crystal; symmetry; functional; remark; result
Co2FeB; Pnma, No. 62; r2SCAN; -; "elongation of the crystal's equilibrium form 1.01; equilibrium morphology flatness 1.04; fraction of the Wulff shape covered by the predominant {hkl} family 20 %; area-averaged γ of the equilibrium crystal shape (ECS) 2.658 J/m²; formation energy of a 5 nm nanoparticle 0.017 eV/atom; sphericity of the Wulff shape 0.97"
AlTi2Si3; Amm2, No. 38; r2SCAN; -; "elongation of the crystal's equilibrium form 1.13; equilibrium morphology flatness 1.06; fraction of the Wulff shape covered by the predominant {hkl} family 39 %; area-averaged γ of the equilibrium crystal shape (ECS) 1.78 J/m²; formation energy of a 5 nm nanoparticle -0.347 eV/atom; sphericity of the Wulff shape 0.94"
Ga6La; P4/nbm, No. 125; r²SCAN+rVV10; -; "elongation of the crystal's equilibrium form 1.27; equilibrium morphology flatness 1; fraction of the Wulff shape covered by the predominant {hkl} family 50 %; area-averaged γ of the equilibrium crystal shape (ECS) 0.98 J/m²; formation energy of a 5 nm nanoparticle -0.258 eV/atom; sphericity of the Wulff shape 0.95"
In2Ba5O2; C2/m, No. 12; r²SCAN+rVV10; -; "elongation of the crystal's equilibrium form 1.08; equilibrium morphology flatness 1.172; fraction of the Wulff shape covered by the predominant {hkl} family 31 %; area-averaged γ of the equilibrium crystal shape (ECS) 0.52 J/m²; formation energy of a 5 nm nanoparticle -1.358 eV/atom; sphericity of the Wulff shape 0.93"
Zn3Ti3C; Fd-3m, No. 227; r2SCAN; with most of the surface rearranged; "elongation of the crystal's equilibrium form 1; equilibrium morphology flatness 1; area-averaged γ of the equilibrium crystal shape (ECS) 2.048 J/m²; formation energy of a 5 nm nanoparticle -0.304 eV/atom; sphericity of the Wulff shape 0.96"
zircon-type VLuO4; -; r2SCAN; -; "elongation of the crystal's equilibrium form 1.63; equilibrium morphology flatness 1; fraction of the Wulff shape covered by the predominant {hkl} family 62 %; area-averaged γ of the equilibrium crystal shape (ECS) 0.821 J/m²; formation energy of a 5 nm nanoparticle -3.158 eV/atom; sphericity of the Wulff shape 0.85"
In2SbSe; I41/amd, No. 141; r²SCAN+rVV10; -; "elongation of the crystal's equilibrium form 1; equilibrium morphology flatness 1.17; fraction of the Wulff shape covered by the predominant {hkl} family 32 %; area-averaged γ of the equilibrium crystal shape (ECS) 0.516 J/m²; formation energy of a 5 nm nanoparticle -0.257 eV/atom; sphericity of the Wulff shape 0.90"
TaTi4N4; I4/m, No. 87; r2SCAN; -; "elongation of the crystal's equilibrium form 1; equilibrium morphology flatness 1.081; fraction of the Wulff shape covered by the predominant {hkl} family 65 %; area-averaged γ of the equilibrium crystal shape (ECS) 1.74 J/m²; formation energy of a 5 nm nanoparticle -1.531 eV/atom; sphericity of the Wulff shape 0.81"
MgCu2GeTe4; I-42m, No. 121; r²SCAN+rVV10; -; "elongation of the crystal's equilibrium form 1; equilibrium morphology flatness 1.16; area-averaged γ of the equilibrium crystal shape (ECS) 0.525 J/m²; formation energy of a 5 nm nanoparticle -0.195 eV/atom; sphericity of the Wulff shape 0.96"
Ta3S4; P63/m, No. 176; r²SCAN+rVV10; -; "elongation of the crystal's equilibrium form 1.21; equilibrium morphology flatness 1; fraction of the Wulff shape covered by the predominant {hkl} family 45 %; area-averaged γ of the equilibrium crystal shape (ECS) 1.085 J/m²; formation energy of a 5 nm nanoparticle -0.992 eV/atom; sphericity of the Wulff shape 0.95"
Ga2MgSiN4; I-42m, No. 121; r2SCAN; -; "elongation of the crystal's equilibrium form 1; equilibrium morphology flatness 1.01; fraction of the Wulff shape covered by the predominant {hkl} family 62 %; area-averaged γ of the equilibrium crystal shape (ECS) 2.18 J/m²; formation energy of a 5 nm nanoparticle -0.785 eV/atom; sphericity of the Wulff shape 0.91"
HgCuAgSiS4; I-4, No. 82; r²SCAN+rVV10; -; "elongation of the crystal's equilibrium form 1; equilibrium morphology flatness 1.143; fraction of the Wulff shape covered by the predominant {hkl} family 55 %; area-averaged γ of the equilibrium crystal shape (ECS) 0.55 J/m²; formation energy of a 5 nm nanoparticle -0.360 eV/atom; sphericity of the Wulff shape 0.94"
BiIn2Te; P4/mmm, No. 123; r²SCAN+rVV10; -; "elongation of the crystal's equilibrium form 1.02; equilibrium morphology flatness 1; area-averaged γ of the equilibrium crystal shape (ECS) 0.43 J/m²; formation energy of a 5 nm nanoparticle -0.097 eV/atom; {001} Wulff area fraction 25.5 %"
Zn3MgSb3; R-3, No. 148; r²SCAN+rVV10; -; "elongation of the crystal's equilibrium form 1; equilibrium morphology flatness 1.19; fraction of the Wulff shape covered by the predominant {hkl} family 36 %; area-averaged γ of the equilibrium crystal shape (ECS) 0.574 J/m²; formation energy of a 5 nm nanoparticle 0.000 eV/atom; sphericity of the Wulff shape 0.94"
Ti7WN8; Fm-3m; r2SCAN; -; "elongation of the crystal's equilibrium form 1; equilibrium morphology flatness 1; area-averaged γ of the equilibrium crystal shape (ECS) 1.442 J/m²; formation energy of a 5 nm nanoparticle -1.579 eV/atom"
HgCs2GeTe4; I-42m, No. 121; r²SCAN+rVV10; -; "elongation of the crystal's equilibrium form 1.26; equilibrium morphology flatness 1; fraction of the Wulff shape covered by the predominant {hkl} family 29 %; area-averaged γ of the equilibrium crystal shape (ECS) 0.291 J/m²; formation energy of a 5 nm nanoparticle -0.577 eV/atom; sphericity of the Wulff shape 0.96"
Bi5Au2Sr5; C2/m, No. 12; r²SCAN+rVV10; -; "elongation of the crystal's equilibrium form 1.03; equilibrium morphology flatness 1.1; fraction of the Wulff shape covered by the predominant {hkl} family 27 %; area-averaged γ of the equilibrium crystal shape (ECS) 0.579 J/m²; formation energy of a 5 nm nanoparticle -0.741 eV/atom; sphericity of the Wulff shape 0.93"
MnTa2; I4/mmm, No. 139; r2SCAN; -; "elongation of the crystal's equilibrium form 1; equilibrium morphology flatness 1.02; fraction of the Wulff shape covered by the predominant {hkl} family 36 %; area-averaged γ of the equilibrium crystal shape (ECS) 3.085 J/m²; formation energy of a 5 nm nanoparticle 0.299 eV/atom; sphericity of the Wulff shape 0.96"
ZrSi2-type HfGe2; -; r2SCAN; -; "elongation of the crystal's equilibrium form 1.07; equilibrium morphology flatness 1.221; fraction of the Wulff shape covered by the predominant {hkl} family 29 %; area-averaged γ of the equilibrium crystal shape (ECS) 1.19 J/m²; formation energy of a 5 nm nanoparticle -0.311 eV/atom; sphericity of the Wulff shape 0.94"
ordered Mg0.9375Cd0.0625; P-6m2, No. 187; r2SCAN; -; "elongation of the crystal's equilibrium form 1; equilibrium morphology flatness 1.05; fraction of the Wulff shape covered by the predominant {hkl} family 43 %; area-averaged γ of the equilibrium crystal shape (ECS) 0.69 J/m²; formation energy of a 5 nm nanoparticle 0.108 eV/atom; sphericity of the Wulff shape 0.93"
MoNb2Hf; Immm, No. 71; r2SCAN; -; "elongation of the crystal's equilibrium form 1.02; equilibrium morphology flatness 1.007; area-averaged γ of the equilibrium crystal shape (ECS) 2.31 J/m²; formation energy of a 5 nm nanoparticle 0.277 eV/atom; sphericity of the Wulff shape 0.95"
NaCl-type SnAs; -; r²SCAN+rVV10; with most of the surface rearranged; "elongation of the crystal's equilibrium form 1; equilibrium morphology flatness 1; fraction of the Wulff shape covered by the predominant {hkl} family 68 %; area-averaged γ of the equilibrium crystal shape (ECS) 0.535 J/m²; formation energy of a 5 nm nanoparticle 0.013 eV/atom; sphericity of the Wulff shape 0.92"
Mn2Cs3Br7; I4/mmm, No. 139; r²SCAN+rVV10; -; "elongation of the crystal's equilibrium form 1; equilibrium morphology flatness 1.83; fraction of the Wulff shape covered by the predominant {hkl} family 48 %; area-averaged γ of the equilibrium crystal shape (ECS) 0.20 J/m²; formation energy of a 5 nm nanoparticle -1.619 eV/atom; sphericity of the Wulff shape 0.838"
BiGa8Sb7; F-43m, No. 216; r²SCAN+rVV10; -; "elongation of the crystal's equilibrium form 1; equilibrium morphology flatness 1; area-averaged γ of the equilibrium crystal shape (ECS) 0.684 J/m²; formation energy of a 5 nm nanoparticle -0.022 eV/atom; sphericity of the Wulff shape 0.95"